DFT results

At the r²SCAN level, Cu5S4 (space group I-42m, No. 121) shows a shear modulus of 29 GPa and a Young's modulus of 79 GPa.
In experiments on MoS2 (P63/mmc), the Young's modulus is 200 GPa (bulk, approximate). According to r2SCAN+rVV10, 2H-molybdenum disulfide has a shear modulus of 33 GPa and a Young's modulus of 83 GPa.
At the r2SCAN+U level, norbergite-type Fe3BO6 shows a shear modulus of 94 GPa and a Young's modulus of 244 GPa.
At the r²SCAN level, ZrNi15Sb4 (space group P4/mmm, No. 123) shows a shear modulus of 73 GPa and a Young's modulus of 192 GPa.